Compound, System, Method, Remark, Result
a-Si₃N₄ surface bearing 4.3 NH₂ groups and 4.3 NH groups per nm², "reaction N-H* + MoCl5 → N-MoCl4* + HCl at a full inhibitor layer of butanoic acid (bound by nPrCOOH + NH2* → C4H7O2* + NH3; 4.3 per nm²), 1.16 nm² surface unit cell, gas-phase pressure of 10 Pa", transition-state theory on HSE06-D3(BJ)//r²SCAN+rVV10, "not checked against measurements; from a constrained structure, not a true saddle; its edge-sharing tetrahedra may be unusually reactive; its electronic state is in doubt; one patch of a glass that a learned potential made; the slab has a lower form; with estimated vibrations", "Arrhenius activation energy for reaction from the adsorbed state (400 °C) 1.63 eV; log10 of the first-order rate constant for reaction of the adsorbed species, in s⁻¹, at 400 °C -1.5"
clean TiN(100), "reaction RuCp2 → C10H9Ru* + H* (by C-H scission, on the surface's metal atoms; RuCp2 = bis(cyclopentadienyl)ruthenium) at a full inhibitor layer of aniline (bound by aniline → C6H6N* + ½ H2; 4.5 per nm²), 1.78 nm² surface unit cell, gas-phase pressure of 10 Pa", transition-state theory on optB88-vdW//r²SCAN+rVV10, "not checked against measurements; from a constrained structure, not a true saddle; its electronic state is in doubt; with estimated vibrations", "Arrhenius activation energy for reaction from the adsorbed state (250 °C) 3.65 eV; log10 of the first-order rate constant for reaction of the adsorbed species, in s⁻¹, at 250 °C -22.4"
"amorphous MoO₃ slab with a surface OH density of 4.1 per nm², modeling the native oxide on molybdenum", "reaction O-H* + MoO2Cl2 → O-MoO2Cl* + HCl at a full inhibitor layer of butylphosphonic acid (bound by BuPO3H2 + OH* → PC4H10O3* + H2O; 3.4 per nm²), less one molecule per cell,, 1.46 nm² surface unit cell, gas-phase pressure of 10 Pa", transition-state theory on HSE06-D3(BJ)//r²SCAN+rVV10, "not checked against measurements; from a constrained structure, not a true saddle; one patch of a glass that a learned potential made; the products lie above the transition state; the reference layer relaxed to a lower form; with estimated vibrations", "Arrhenius activation energy for reaction from the adsorbed state (400 °C) 1.07 eV; log10 of the first-order rate constant for reaction of the adsorbed species, in s⁻¹, at 400 °C 5.2; base-10 logarithm of the reactive sticking coefficient, 400 °C -7.0"
amorphous Al₂O₃ surface with an OH density of 7.2 nm⁻², "reaction Mo(cht)(CO)3 → Mo(cht)(CO)2* + CO (Mo(cht)(CO)3 = tricarbonyl(cycloheptatriene)molybdenum) at a full inhibitor layer of acetylacetone (enol) (bound by Hacac + OH* → C5H7O2* + H2O; 3.6 per nm²), less one molecule per cell,, 1.11 nm² surface unit cell, gas-phase pressure of 10 Pa", transition-state theory on ωB97M-V//r²SCAN+rVV10, not checked against measurements; a lower path may exist; an unconfirmed saddle; one patch of a glass that a learned potential made; the slab has a lower form; with estimated vibrations, "Arrhenius activation energy for reaction from the adsorbed state (250 °C) 2.51 eV; log10 of the first-order rate constant for reaction of the adsorbed species, in s⁻¹, at 250 °C -12.3; log10 of the rate constant of the reverse reaction in s⁻¹ at 250 °C 9.0; base-10 logarithm of the reactive sticking coefficient, 250 °C -23.6"
"methylated amorphous SiO2 (a model of SiOCH), with 2.8 Si-CH3 and 1.4 OH per nm²", "reaction O-H* + CoCp2 → O-Co(C5H5)* + CpH (CoCp2 = bis(cyclopentadienyl)cobalt) at a full inhibitor layer of (dimethylamino)trimethylsilane (bound by SiMe3(NMe2) + H* → SiC3H9* + C2H7N; 0.7 per nm²), 1.45 nm² cell, gas at 10 Pa", transition-state theory on rev-vdW-DF2//r²SCAN+rVV10, not checked against measurements; one patch of a glass that a learned potential made; the slab may have a lower form; with estimated vibrations, "Arrhenius activation energy for reaction from the adsorbed state (250 °C) 1.67 eV; log10 of the first-order rate constant for reaction of the adsorbed species, in s⁻¹, at 250 °C -4.1; log10 of the rate constant of the reverse reaction in s⁻¹ at 250 °C 7.3; E_a for desorption of the gaseous product (Arrhenius, 250 °C) 1.08 eV; log10 of the rate coefficient for desorption of the gaseous product in s⁻¹ at 250 °C 8.7; base-10 logarithm of the reactive sticking coefficient, 250 °C -16.0"
pristine Cu(111), "reaction [C4H9S]* + Si2Cl6 → Cl* + [C4H9S]Si(SiCl3)Cl2 at a full inhibitor layer of butanethiol (bound by BuSH → C4H9S* + ½ H2; 6.1 per nm²), less one molecule per cell,, 1.48 nm² surface unit cell, gas-phase pressure of 10 Pa", transition-state theory on rev-vdW-DF2//r²SCAN+rVV10, not checked against measurements; with estimated vibrations, "Arrhenius activation energy for reaction from the adsorbed state (400 °C) 2.16 eV; log10 of the first-order rate constant for reaction of the adsorbed species, in s⁻¹, at 400 °C -3.2; log10 of the rate constant of the reverse reaction in s⁻¹ at 400 °C 1.7; base-10 logarithm of the reactive sticking coefficient, 400 °C -17.1"
amorphous HfO₂ surface with an OH density of 6.7 nm⁻², "reaction O-H* + Hf(NEtMe)4 → O-Hf(NEtMe)3* + HNEtMe (Hf(NEtMe)4 = tetrakis(ethylmethylamido)hafnium) at a full inhibitor layer of (dimethylamino)trimethylsilane (bound by SiMe3(NMe2) + H* → SiC3H9* + C2H7N; 2.5 per nm²), less one molecule per cell,, 1.19 nm² surface unit cell, gas-phase pressure of 10 Pa", transition-state theory on r²SCAN+rVV10, not checked against measurements; crowded by its periodic images; one patch of a glass that a learned potential made; the top may be a constrained point on the way into the layer; with estimated vibrations, "Arrhenius activation energy for reaction from the adsorbed state (250 °C) 0.49 eV; log10 A (s⁻¹), reaction from the adsorbed state, 250 °C 8.0; log10 of the first-order rate constant for reaction of the adsorbed species, in s⁻¹, at 250 °C 3.3"
pristine Ru(0001), "reaction Ru(chd)(CO)3 → Ru(chd)(CO)3* (between the inhibitors; Ru(chd)(CO)3 = tricarbonyl(1,3-cyclohexadiene)ruthenium) at a full inhibitor layer of pyridine (bound by pyridine → pyridine*; 2.5 per nm²), 1.57 nm² surface unit cell, gas-phase pressure of 10 Pa", transition-state theory on optB88-vdW//r²SCAN+rVV10, "not checked against measurements; from a constrained structure, not a true saddle; the inhibitors move aside, over an unknown barrier; the top may be a constrained point on the way into the layer; with estimated vibrations", "Arrhenius activation energy for reaction from the adsorbed state (250 °C) 1.38 eV; log10 of the first-order rate constant for reaction of the adsorbed species, in s⁻¹, at 250 °C -2.7; log10 of the rate constant of the reverse reaction in s⁻¹ at 250 °C -14.0; base-10 logarithm of the reactive sticking coefficient, 250 °C -14.3"
pristine W(110), "reaction Hf(NMe2)4 → C8H23HfN4* + H* (by C-H scission; Hf(NMe2)4 = tetrakis(dimethylamido)hafnium) at a full inhibitor layer of HCOOH (bound by HCOOH → CHO2* + ½ H2; 7.4 per nm²), less one molecule per cell,, 1.48 nm² surface unit cell, gas-phase pressure of 10 Pa", transition-state theory on rev-vdW-DF2//r²SCAN+rVV10, not checked against measurements; with estimated vibrations, "Arrhenius activation energy for reaction from the adsorbed state (250 °C) 0.88 eV; log10 of the first-order rate constant for reaction of the adsorbed species, in s⁻¹, at 250 °C 0.0; log10 of the rate constant of the reverse reaction in s⁻¹ at 250 °C 10.4; base-10 logarithm of the reactive sticking coefficient, 250 °C -13.1"
bare Mo(110), "reaction MoCl5 → MoCl4* + Cl* at a full inhibitor layer of imidazole (bound by imidazole → C3H3N2* + ½ H2; 5.9 per nm²), 1.54 nm² cell, gas at 10 Pa", transition-state theory on rev-vdW-DF2//r²SCAN+rVV10, "not checked against measurements; each molecule is taken to wait as the bound ion; the adsorbed precursor is ionized, so this holds only at about one per cell; with estimated vibrations", "Arrhenius activation energy for reaction from the adsorbed state (400 °C) 1.78 eV; log10 of the first-order rate constant for reaction of the adsorbed species, in s⁻¹, at 400 °C -1.3; log10 of the forward rate per site in s⁻¹ at 400 °C, ignoring the reverse reaction -1.3"